Simulation summary

Task: estimate the HSE06 hybrid DFT result for interstitial Cl in CuAu-ordered GaAlAs2 in P-4m2 (an ordered alloy).
Answer: closest chlorine–aluminum distance, charge state +1 2.20 Å and closest chlorine–aluminum distance, charge state -1 2.30 Å